DFT results

At the BLYP level, the (110) surface of tetragonal FePd2Au in P4/mmm, no. 123 (7.8 Å film) shows a vacuum work function of 4.42 eV.